When the V_As^× defect in GaAs (I-4m2) (As-rich chemical potentials, 32 atoms per supercell, biaxial ε_∥ = -3% in (001)) is calculated with r2SCAN (remark: doubtful: it includes the strain energy of another functional's geometry), the formation energy E_f is 3.14 eV.

When the V_O^× defect in TiSiN2O (Cc) (40-atom host supercell, chemical potentials taken from the elemental phases) is calculated with SevenNet-l3i5 (machine-learned potential), the formation energy E_f is 6.21 eV.

When a neutral Hf vacancy in HfOs (R-3m) (under +2% of biaxial strain in the (111) plane, 32-atom cell, Hf-rich) is calculated with PBE, the formation energy E_f is 5.18 eV.

We ran MACE-MPA-0 (machine-learned potential) on the P_I^× defect in Mg2CdPI2Cl (P4/mmm) (28-atom host supercell, chemical potentials taken from the elemental phases) and found that its formation energy E_f is 1.99 eV.

When the Si_C^× defect in Si7C (P-43m) (Si-rich case, periodic cell with 32 atoms) is calculated with PET-OMat-S (machine-learned potential), the formation energy E_f is 0.01 eV.

When the V_Se^× defect (site 3 of 5) in In6Se5S (Cm) (36-atom host supercell, chemical potentials taken from the elemental phases) is calculated with PBE+D3 (remark: doubtful: it includes the strain energy of another functional's geometry), the formation energy E_f is 2.16 eV.

We ran PBE on the V_K^× defect in K2TaNbO6 (Fm-3m) (30-atom host supercell, chemical potentials taken from the elemental phases) and found that its formation energy E_f is 4.14 eV.

We ran SCAN on a neutral O vacancy (next to 2 Ti) in HfTiO4 (Pmc21) (24-atom cell, from the pure elements) (remark: doubtful: it includes the strain energy of another functional's geometry) and found that its formation energy E_f is 6.25 eV.